monoclinic La2IrO6 (space group P21/c) was studied in DFT-PBEsol, where its average volume per atom equals 14.2 Å3/atom.
Within r2SCAN+U, orthorhombic Sr8CaCu7F32 (space group Immm) is found to have an average volume per atom of 14.3 Å3/atom.
The (011) surface of Ba3SrMo4O16 (space group P1) was studied in DFT-r2SCAN, where its γ_surf equals 0.44 J/m².
Within r2SCAN+rVV10, the (10-2) surface of Cd3Ga2Te6 (space group C2) is found to have a γ_surf of 0.42 J/m².
A (112)-oriented surface of monoclinic InSn4Bi (space group C2/m) was studied in RPBE, where its WF equals 3.78 eV.
A Bi substitutional on Ge in chalcopyrite ZnGeP2 (space group I-42d) was studied in r2SCAN, against HSE06's band edges, where its donor ionization energy equals 0.95 eV, its acceptor ionisation energy (E_A − E_V) equals 1.49 eV, its depth of the deepest CTL from the closest band edge equals 0.94 eV, its defect PL peak position equals 0.77 eV and its classical energy barrier to non-radiative capture at the defect equals 0.86 eV.
orthorhombic RbCu5S3 (space group Pmma) was studied in DFT-HSE06, where its calculated minimum vertical gap between the valence and conduction bands equals 1.17 eV and its calculated SOC-corrected band gap equals 1.11 eV.
Within DFT-r2SCAN, the (211) surface of cubic SrVO3 (space group Pm-3m) is found to have a WF of 3.89 eV.
Within the study of adsorption in BEEF-vdW (on RPBE's structures), a (0001)-oriented surface of rhombohedral Rh3Pb2S2 (space group R-3m) is found to have a BEEF-vdW ensemble spread of the H* binding energy of 0.10 eV, a BEEF-vdW ensemble spread of the S* binding energy of 0.17 eV and a BEEF-vdW ensemble standard deviation of E_ads(H) − E_ads(S) of 0.19 eV.
Within r2SCAN+rVV10, NaZnAs (space group P4/nmm) is found to have an E_f of -0.53 eV per atom.
Within DFT-r2SCAN, the (101) surface of Bi15PdSc16S48 (space group P1) is found to have a γ_surf of 0.38 J/m².
A (100)-oriented surface of cubic ordered Sr0.75Ca0.25O (space group Pm-3m) was studied in DFT-r2SCAN (remark: with the H2O and NH3 split), where its relative energy of adsorption ΔE_ad(H2O) − ΔE_ad(NH3) at a surface metal or metalloid ion equals -0.83 eV.
monoclinic Sr2Hf3O8 (space group C2/m) was studied in B3LYP, where its calculated bandgap energy equals 6.17 eV.
Within DFT-HSE06, triclinic BaTi6O13 (space group P-1) is found to have a calculated bandgap energy of 4.31 eV.
cubic Mg3Pt2In (space group Fd-3m) was studied in DFT-r2SCAN, where its net magnetic moment μ equals 0.00 μB/atom.
cubic Fe3PtN (space group Pm-3m) was studied in DFT-r2SCAN, where its crystallographic density D_x equals 10.99 g/cm^3, its ΔE vs. competing phases equals -8 meV atom⁻¹, its cohesive energy equals 5.11 eV per atom and its DOS(E_F) equals 0.66 per eV per atom.